Simulation summary

Q: What does r2SCAN give for CdCu2SiTeSe3(010) surface (Cm)?
A: The surface energy σ is 0.49 J/m².

Q: What does r2SCAN+rVV10 give for SrSbF5 (Pbcm)?
A: The ΔEf is -3.31 eV per atom.

Task: estimate the AMSET without the carriers' screening of phonons (r2SCAN's bands fitted to HSE06's, with spin-orbit coupling) result for Sb2SeS2 (R-3m).
Answer: μn at 600 K from AMSET 56 cm2/V·s, (S²σ)_max (n-type, T = 600 K, AMSET) 5.4 μW/(cm K²), Seebeck coefficient calculated with AMSET at 600 K and an electron concentration of 10¹⁹ cm⁻³ -236 μV/K, zT_max (n-type, 600 K, assumed κ_lat) 0.27, AMSET-calculated n-type mobility at 600 K along the axis with the second-highest mobility 81 cm2/V·s and polar optical phonon scattering rate of electrons in the pure crystal at 600 K 111.6 per ps

Q: What does r2SCAN+rVV10 give for wurtzite LaN(21-30) surface?
A: The surface energy σ is 1.00 J/m².

Task: estimate the HSE06 result for Cd5Te4S (Imm2).
Answer: computed band-gap energy 1.37 eV

Task: estimate the HSE06 result for BeSiAsP (Cc) (temperature: 300).
Answer: phonon thermal conductivity along c at 300 K from Boltzmann transport calculations with the HSE06 hybrid functional 88.21 W m⁻¹ K⁻¹

Task: estimate the r2SCAN result for rhombohedral Ni3Se2 (R32).
Answer: density 7.46 g/cm³, decomposition energy (negative if stable) -10 meV per atom, cohesive energy of the solid 4.09 eV per atom and N(EF) 0.43 per eV per atom
Experimentally, it has a density of 7.2 g/cm³ (rhombohedral, pycnometer).

Q: What does r2SCAN give for Ag2HfTe3 (C2/m)?
A: The computed minimum direct band gap is 0.81 eV.